Calculated properties

- ZrTe2 (zirconium ditelluride), 2D form: HSE (remark: doubtful: the k-points may have missed a band edge, or a crossing of bands) calculated bandgap 0.2 eV
- MgGeN2 (P3m1), (11-20) surface, 6.4 Å film: r²SCAN surface formation energy 1.3 J/m2